Computed values

At the HSE06 level, a neutral S-site vacancy (site 1 of 2) in monoclinic La8P4S3 (C2/m) (cell size N_atoms = 30) shows a density of states within about 0.4 eV of the Fermi level of 0.481 states/eV per atom.
At the PBEsol level, a neutral Ni-site vacancy (site 1 of 2) in tetragonal NbNi4Al5 (P4/mmm) (cell size N_atoms = 40) shows a density of states within about 0.4 eV of the Fermi level of 0.419 states/eV per atom.